compound  symmetry  theory  remark  total magnetic moment per atom [Bohr magnetons per atom]
SrTaN$_2$  R$\bar{3}$m, no. 166  DFT (r2SCAN)  -  0.00
Ca$_4$Pb$_3$Sn  P4/mmm, no. 123  DFT-PBEsol  -  0.00
PbGeO4  Pbcn  DFT (r2SCAN)  -  0.00
NH$_4$Li$_3$CaLu$_3$BeF$_{17}$  R3, no. 146  DFT (r2SCAN)  -  0.00
Sc$_2$HfInB$_4$  P$\bar{6}$m2, no. 187  DFT (r2SCAN)  -  0.00
Ho2PtAl3  P63/mmc  DFT (r2SCAN)  4f moments left out  0.00
Ta4CO  P-3m1  DFT (r2SCAN)  -  0.00
Ti$_{19}$Si$_8$  Cmmm, no. 65  DFT (r2SCAN)  -  0.01
CsRbK$_2$Ge$_9$  I4mm, no. 107  r2SCANh  -  0.00
DyZrP2  R-3m  DFT (r2SCAN)  4f moments left out  0.00
Ti$_3$GaC  Cmcm, no. 63  DFT (r2SCAN)  -  0.00
hexagonal lanthanum oxide  -  DFT (r2SCAN)  -  0.00
KY3ThCoNi2C9  Pmn21  DFT (r2SCAN)  -  0.00
Ni$_4$Zn$_2$Si  P4/mmm, no. 123  DFT (r2SCAN)  -  0.00
BiGaHf$_2$O$_8$  P2, no. 3  DFT (r2SCAN)  -  0.00
Hf5ZnB8  R-3m  DFT (r2SCAN)  -  0.00
PrIr4Ga  P-6m2  DFT (r2SCAN)  4f moments left out  0.00
Pa$_2$HfSiN$_2$  I4$_1$/amd, no. 141  DFT (r2SCAN)  -  0.00